Simulation summary

Task: estimate the PBE0-D3(BJ)/SMD//B3LYP-D4 result for the aqueous oxidation of the Si-Si bond of Si(GeH3)(SiH3)(OH)-SiH3 (a cluster model of SiGe) by H2O2 (3 further explicit waters, etchant at 1 mol/L, multistep oxidation) (remark: this method missed its lab check).
Answer: ΔG of the reactant complex vs. separated reactants (25 °C) 13.5 kJ mol⁻¹, ΔG$_{IM}$ relative to the sum of the isolated reactants (adduct intermediate, T = 25 °C) 73.1 kJ mol⁻¹, ΔG(TS2) vs. separated reactants (Si–O forming, Si–Si and O–O breaking, 2 H transfers, 25 °C) 91.1 kJ mol⁻¹ and free energy of the product complex with respect to the isolated reactants at 25 °C -478.0 kJ mol⁻¹

Q: What does rev-vdW-DF2//r2SCAN+rVV10 give for the reaction Mn* + 2 Cl* + 2 Hhfac(g) → Mn vacancy + Mn(hfac)2(g) + 2 HCl(g) at a top Mn atom (originally bonded to 5 Cl) on MnCl2(10-14) (1.58 nm² cell) (remark: r2SCAN+rVV10 missed its lab check on which materials etch)?
A: The energy of the overall reaction per atom removed is 1.98 eV.

Q: What does r2SCAN+rVV10 with PBEsol's Born charges and ε∞ give for a rutile TiO$_{2}$ supercell (8 formula units) containing 1 oxygen vacancy and 2 Ga substituting for Ti (lowest arrangement found, (110) film at -2% biaxial strain, space group Cm, the ideal rutile cell's axes a ≤ b, single domain at 0 K and fixed strain) (remark: this method missed its lab check; for one orientation of the dopants; undoped rutile TiO2 comes out much too soft)?
A: The out-of-plane ε$_{r}$ between E = −1 and +1 MV/cm is 111, the out-of-plane induced polarization at 1 MV/cm (stiffer sense) is 9.65 μC cm⁻² and the stored energy density U (E = 1 MV/cm, out of plane, stiffer polarity) is 4.74 J/cm³.

Task: estimate the DFT (r2SCAN) result for the strontium calcium indium germanide SrCa$_{2}$In$_{2}$Ge (Cmcm, orthorhombic) (axes a < b < c).
Answer: lattice constant a 4.580 Å, unit cell dimension b 11.777 Å and lattice parameter c 13.547 Å

Task: estimate the transition-state theory on r2SCAN+rVV10 result for the reaction Ru(dmpd)2 → C14H21Ru* + H* (by C-H scission; Ru(dmpd)2 = bis(2,4-dimethylpentadienyl)ruthenium) on bare C54-phase TiSi$_{2}$(001) (1.57 nm² cell, gas at 10 Pa) (remark: this method missed its lab check on sticking probabilities; a higher saddle may lie on the way; other bonds change too; the slab has a lower form).
Answer: log10 of the reverse rate constant in s⁻¹ at 250 °C 7.8 and log10 of the reaction probability at 250 °C 0.0

Q: What does rev-vdW-DF2//r2SCAN+rVV10 give for HfCl4 adsorbed on a full inhibitor layer of hexafluoroacetylacetone (enol) (bound by Hhfac + NH2* → C5HO2F6* + NH3; 1.7 per nm²) on amorphous Si3N4 with 4.3 NH2 and 4.3 NH per nm² (1.16 nm² cell) (remark: not checked against measurements; one patch of a glass that a learned potential made; the slab has a lower form)?
A: The E$_{ads}$ of the molecule (negative = bound) is -0.54 eV.

Q: What does LAK on r2SCAN geometries give for GaN (space group P6_3mc) doped with 6.1×10²⁰ cm⁻³ of O replacing 1.39% of the N atoms (periodic array of neutral dopants, at the undoped r2SCAN lattice, no spin-orbit coupling) (remark: not checked against measurements)?
A: The shift of the valence band maximum on doping, referenced to the host atomic cores is -0.035 eV, the valence-band-edge spectral weight after doping is 99 %, the O contribution to the valence band maximum is 0.2 %, the shift of the conduction band minimum on doping, referenced to the host atomic cores is -0.108 eV, the spectral weight retained by the conduction band edge is 97 % and the O-projected weight of the conduction-band edge is 1.3 %.

Q: What does RPBE//rev-vdW-DF2 give for Al(CH$_{3}$)$_{2}$Cl adsorbed on the Al-terminated (001) face of θ-CuAl$_{2}$ after preadsorption of 6.8 CH$_{3}$ species per nm² (1.46 nm² cell) (remark: the same calculation in rev-vdW-DF2 missed its lab check on clean surfaces; the surface itself rearranges; it binds differently on the clean surface)?
A: The change in E$_{ads}$ with respect to the pristine surface (positive = less strongly bound) is 0.73 eV.

Task: estimate the RPBE + transition-state theory with a kT/h prefactor result for a Ge dangling bond back-bonded to three Ge atoms near the GeO$_{2}$/Ge(001) interface (1.5 Å into the Ge from interface 2, total charge 0, reaction: Ge• + HF → Ge-F + H) (remark: one path at one site in one model; the released atom ends up bonded, not free; more than one step, with one saddle converged; not checked against measurements).
Answer: log10(k$_{rev}$/s⁻¹) with zero-point energy correction at 125 °C 5.7 and log10(k$_{rev}$/s⁻¹) with zero-point energy correction at 400 °C 8.9

Task: estimate the DFT (PBEsol) result for polar orthorhombic (Pca21) HfO2 with La on 6.25% of the cation sites and compensating vacancies on 1.56% of the O sites ((111) film at -2% biaxial strain, one quasi-random Hf30La2O63 cell, single domain, axis 1 the long one and 3 along the polarization as counted from fluorite) (remark: not checked against measurements).
Answer: e33 piezoelectric coefficient -1.76 C m⁻², e31 piezoelectric coefficient -1.20 C m⁻², e32 piezoelectric coefficient -1.65 C m⁻², e15 piezoelectric coefficient -0.44 C m⁻² and e24 piezoelectric coefficient 0.68 C m⁻²

Q: What does RPBE ΔSCF on r2SCAN+rVV10 geometries give for a C atom (bonded to 2 H, N and C; one of 3 alike) of intact adsorbed NEt3 on pristine ruthenium (0001) substrate (coverage 0.99 per nm²) (remark: not checked against measurements)?
A: The core-level C 1s binding-energy shift (relative to C bonded to 2 H, N and C in gaseous NEt3, after adding the adsorbate-free surface's work function) is -0.41 eV.

Q: What does rev-vdW-DF2 give for the dissociation of adsorbed CoH into adsorbed Co and H on Co(0001) (remark: this method puts whole depositions too far uphill)?
A: The energy change of the surface reaction, each species adsorbed on its own is -0.29 eV.